DFT results

Ti2InSnC in P3m1
functional: DFT (r2SCAN)
net spin moment: 0.00 μB/atom

(1 1 0) BaSrAl2Ge2N6 surface in Pmc2_1, atoms: as cut
functional: DFT (r2SCAN)
semilocal IP: 3.65 eV
semilocal EA: 1.07 eV